Simulation summary

* ordered Ge0.5Si0.5 (P6_3mc, #186), temperature: 300, doping: 20: scattering in proportion to the density of states in r²SCAN with spin-orbit coupling thermoelectric power for 10²⁰ electrons/cm³ at 300 K assuming a relaxation time inversely proportional to the density of states -147 μV K⁻¹, thermopower at p = 10²⁰ cm⁻³ and T = 300 K with a scattering rate proportional to the density of states 46 μV K⁻¹
* ZnIn2Se4 (I-4): r²SCAN, of the electrons alone, at long wavelengths optical anisotropy Δn 0.009, refractive index n 2.624
* HgCd2Br6 (P-31m, #162): r²SCAN+rVV10 ρ 5.77 g/cm³, formation energy with respect to competing phases 8 meV atom⁻¹, cohesive energy 2.24 eV per atom
* Mo3Te3I (R-3, #148): r²SCAN+D4 enthalpy of formation -0.3 eV per atom